MACE-MPA-0 (machine-learned potential) gives Li2NbOsO6 [R-3] a formation energy of -2.02 eV/atom.
rev-vdW-DF2 predicts that Cd2TeS [Cm] (remark: doubtful: it includes the strain energy of another functional's geometry) has a formation energy of -0.52 eV/atom.
WC gives Ni3Cu3Sn2 [R3m] a formation energy of -0.01 eV/atom.
LAK predicts that NbP [Fm-3m] (remark: doubtful: it includes the strain energy of another functional's geometry) has a formation energy of -0.62 eV/atom.
GGA-PBEsol predicts that Si5C2Ge3 [I-4m2] has a formation energy of 0.24 eV/atom.
GGA-PBE gives YPS4 [I-4] a formation energy of -0.90 eV/atom.
GGA-PBEsol predicts that Pb2BiNbO6 [P4/mmm] (remark: doubtful: it includes the strain energy of another functional's geometry) has a formation energy of -1.50 eV/atom.
DFT-LDA predicts that Ga2Pb [Fd-3m] has a formation energy of 0.05 eV/atom.
vdW-DF-cx gives WMoO6 [P4/mmm] a formation energy of -2.09 eV/atom.
r²SCAN gives MgCd7O8 [P3m1] a formation energy of -1.36 eV/atom.
GGA-PBEsol gives MgZn5S3Se3 [P3m1] a formation energy of -0.83 eV/atom.
GGA-PBEsol predicts that PdPtNi6 [P4/mmm] has a formation energy of -0.02 eV/atom.
GGA-PBE gives zeta-phase Ta4C3 (remark: doubtful: it includes the strain energy of another functional's geometry) a formation energy of -0.67 eV/atom.
SevenNet-l3i5 (machine-learned potential) predicts that CdInGaO4 [R3m] has a formation energy of -1.50 eV/atom.
GGA-PBE gives NaLiHfMoO6 [R3] (remark: doubtful: it includes the strain energy of another functional's geometry) a formation energy of -2.46 eV/atom.
WC gives Pb2HfTiO6 [P4/mmm] a formation energy of -2.54 eV/atom.
PW91 predicts that Na2ZnO2 [P21/c] (remark: doubtful: it includes the strain energy of another functional's geometry) has a formation energy of -1.41 eV/atom. In experiments on Na2ZnO2 (phase not stated), the formation enthalpy is -188 kcal/mol, or -1.63 eV/atom (298 K).
GGA-PBEsol predicts that Hf2ZrTiS8 [I-4] has a formation energy of -1.33 eV/atom.
GGA-PBE predicts that Co3NiSi4 [R3] (remark: doubtful: it includes the strain energy of another functional's geometry) has a formation energy of -0.54 eV/atom.
DFT-LDA predicts that Ge2BiGaTe5 [P3m1] has a formation energy of -0.12 eV/atom.
vdW-DF gives MgMnTe2 [Pmn21] (remark: not the ground state; doubtful: it includes the strain energy of another functional's geometry) a formation energy of -0.58 eV/atom.
LAK gives TiWVN3 [Imm2] a formation energy of -0.90 eV/atom.
PET-OMat-S (machine-learned potential) predicts that TaMnZn [Ama2] has a formation energy of -0.05 eV/atom.
PW91 gives Ti8Si7Ge [Fmmm] (remark: doubtful: it includes the strain energy of another functional's geometry) a formation energy of -0.49 eV/atom.
DFT-LDA gives MgZn5O6 [P3m1] (remark: doubtful: it includes the strain energy of another functional's geometry) a formation energy of -2.02 eV/atom.
r²SCAN+D3(BJ) predicts that PbSn [P4/mmm] has a formation energy of 0.15 eV/atom.
GGA-PBE gives SnGeSb4Se8 [P2/m] a formation energy of -0.06 eV/atom.
MACE-MPA-0 (machine-learned potential) predicts that Ge2BiSbTe5 [Cm] has a formation energy of -0.12 eV/atom.
r²SCAN gives C15 ScAl2 [Fd-3m] a formation energy of -0.54 eV/atom. In experiments on it, the formation enthalpy is -141.6 kJ/mol (reaction calorimetry).
SevenNet-0+D3(BJ) (machine-learned potential) gives Ti2N2FBr [Pmm2] a formation energy of -1.89 eV/atom.
GGA-PBE predicts that WPt6Al6 [Cm] (remark: doubtful: it includes the strain energy of another functional's geometry) has a formation energy of -0.62 eV/atom.
PBE+U gives KCoVO4 [Pnma] a formation energy of -2.04 eV/atom.